Simulation summary

trigonal NbSiC2 (P3m1, trigonal) by DFT (PBEsol) → near-Fermi-level density of states (DOS, window half-width ≈ 0.4 eV) 0.220 states/eV per atom
rhombohedral ordered In0.2Al0.8Sb (R3m, rhombohedral), external pressure of 3 GPa by vdW-DF2 → reciprocal of the direction-averaged inverse hole effective mass 0.189 m0